Simulation summary

formula  system  theory  remark  monolayer thickness (from the uncoated surface's top atom to the molecules', not counting H) [Å]
uncoated RuAl(110) substrate  ordered monolayer of the phosphonic acid C7H9O3P (R-PO(OH)2 → RPO3H* + ½ H2, R = benzyl), 3.19 molecules per square nanometre, with 2 in the computational cell  rev-vdW-DF2  this kind of calculation missed its lab check; r2SCAN+rVV10's magnetism here may be an artefact  6.7
pristine (110) facet of Nb  ordered monolayer of the amine C12H27N (R-NH2 → RNH2*, R = dodecyl), 5.21 molecules per square nanometre, with 2 in the computational cell  rev-vdW-DF2  this kind of calculation missed its lab check  16.5
bare tetragonal SrTiO3(001), TiO2-ended  ordered monolayer of the phosphonic acid C12H27O3P (R-PO(OH)2 → RPO3H* + H*, R = dodecyl, H* on a surface anion), 4.95 molecules per square nanometre, with 3 in the computational cell  rev-vdW-DF2  this kind of calculation missed its lab check; a proton has passed between the heads, so the equation gives their average form  16.5
uncoated ZrN(100) substrate  ordered monolayer of the amine C4H11N (R-NH2 → RNH2*, R = butyl), 3.18 molecules per square nanometre, with 1 in the computational cell  rev-vdW-DF2  this kind of calculation missed its lab check  4.4